Simulation summary

r2SCAN meta-GGA predicts that CaSc4Pt5 (P4/mmm, No. 123) has a Sc–Pt nearest-neighbor distance of 2.74 Å and a Ca–Pt nearest-neighbor distance of 3.13 Å.

r2SCAN meta-GGA gives Y4Ni3Rh (Pmm2) a distance between nearest nickel atoms of 2.45 Å, a Ni–Rh nearest-neighbor distance of 2.61 Å, an Y–Ni nearest-neighbor distance of 2.87 Å and an Y–Rh nearest-neighbor distance of 2.87 Å.

r2SCAN meta-GGA gives Ti3Au2Zn4 (C2/m) a distance between nearest zinc atoms of 2.44 Å, an Au–Zn nearest-neighbor distance of 2.55 Å, a Ti–Zn nearest-neighbor distance of 2.82 Å and a distance between nearest titanium atoms of 2.86 Å.

r2SCAN meta-GGA gives Ac3NpO6Cl3 (P63/m) a Np–O nearest-neighbor distance of 2.08 Å, an Ac–O nearest-neighbor distance of 2.54 Å and an Ac–Cl nearest-neighbor distance of 3.11 Å.

r2SCAN meta-GGA predicts that Y2PdGa6 (Fm-3m, No. 225) has a Pd–Ga nearest-neighbor distance of 2.50 Å and an Y–Ga nearest-neighbor distance of 3.11 Å.

r2SCAN meta-GGA predicts that ZnInGa (F-43m) has a Zn–Ga nearest-neighbor distance of 2.72 Å and a Zn–In nearest-neighbor distance of 2.72 Å.

r2SCAN meta-GGA gives Mg6Ir3Zn (C2/m, No. 12) an Ir–Zn nearest-neighbor distance of 2.49 Å, a distance between nearest iridium atoms of 2.51 Å and a Mg–Ir nearest-neighbor distance of 2.63 Å.

r2SCAN+rVV10 gives NaZnPSe4 (I-4, No. 82) a P–Se nearest-neighbor distance of 2.22 Å, a Zn–Se nearest-neighbor distance of 2.44 Å and a Na–Se nearest-neighbor distance of 2.82 Å.

r2SCAN+rVV10 gives In2Te3 (indium(III) telluride) (P21/c, No. 14) an In–Te nearest-neighbor distance of 2.75 Å.

r2SCAN+U gives TlPuV2O8 (C2/m, No. 12) a V–O nearest-neighbor distance of 1.61 Å, a Pu–O nearest-neighbor distance of 2.12 Å and a Tl–O nearest-neighbor distance of 2.92 Å.

r2SCAN meta-GGA gives LaFe12 (I4/mmm, No. 139) a distance between nearest iron atoms of 2.38 Å and a La–Fe nearest-neighbor distance of 3.11 Å.

r2SCAN meta-GGA gives VRhAs (Pnma, No. 62) a Rh–As nearest-neighbor distance of 2.39 Å and a V–As nearest-neighbor distance of 2.59 Å.

r2SCAN meta-GGA gives La2RuC4 (Ibam, No. 72) a distance between nearest carbon atoms of 1.36 Å, a Ru–C nearest-neighbor distance of 2.05 Å and a La–C nearest-neighbor distance of 2.58 Å.

r2SCAN+rVV10 predicts that K2AgGeCl5 (Cmc21, No. 36) has a Ge–Cl nearest-neighbor distance of 2.36 Å, an Ag–Cl nearest-neighbor distance of 2.53 Å and a K–Cl nearest-neighbor distance of 3.03 Å.

r2SCAN+rVV10 predicts that C16H38Br2N2O2 (P-1, No. 2) has a H–O nearest-neighbor distance of 0.98 Å, a C–H nearest-neighbor distance of 1.09 Å, a C–N nearest-neighbor distance of 1.49 Å and a H–Br nearest-neighbor distance of 2.31 Å.

r2SCAN meta-GGA predicts that TlRu2(P2O7)2 (P-1, No. 2) has a P–O nearest-neighbor distance of 1.49 Å, a Ru–O nearest-neighbor distance of 1.96 Å and a Tl–O nearest-neighbor distance of 2.63 Å.

r2SCAN+rVV10 gives BaPdAs (P63/mmc, No. 194) a Pd–As nearest-neighbor distance of 2.51 Å and a Ba–Pd nearest-neighbor distance of 3.45 Å.

r2SCAN meta-GGA predicts that La2Ni3AuAs4 (P-4m2) has a Ni–As nearest-neighbor distance of 2.39 Å, an Au–As nearest-neighbor distance of 2.58 Å and a La–As nearest-neighbor distance of 3.19 Å.

r2SCAN+U+rVV10 gives MgMnInCl5 (C2/c) a Mn–Cl nearest-neighbor distance of 2.37 Å, a Mg–Cl nearest-neighbor distance of 2.43 Å and an In–Cl nearest-neighbor distance of 2.99 Å.

r2SCAN+rVV10 predicts that C12H30I4N2 (C2/m, No. 12) has a C–H nearest-neighbor distance of 1.09 Å, a C–N nearest-neighbor distance of 1.49 Å, a distance between nearest iodine atoms of 2.84 Å and a H–I nearest-neighbor distance of 2.98 Å.

r2SCAN meta-GGA predicts that La6C3F2 (C2/m, No. 12) has a La–C nearest-neighbor distance of 2.58 Å and a La–F nearest-neighbor distance of 2.79 Å.

r2SCAN+rVV10 predicts that AsSe5 (Cm) has a distance between nearest selenium atoms of 2.32 Å and an As–Se nearest-neighbor distance of 2.47 Å.

r2SCAN+rVV10 gives Fr6I2Br3 (C2/m, No. 12) a Fr–Br nearest-neighbor distance of 3.69 Å and a Fr–I nearest-neighbor distance of 3.88 Å.

r2SCAN meta-GGA predicts that Ti3Mn4Al (P4/mmm, No. 123) has a Ti–Mn nearest-neighbor distance of 2.63 Å and a Mn–Al nearest-neighbor distance of 2.66 Å.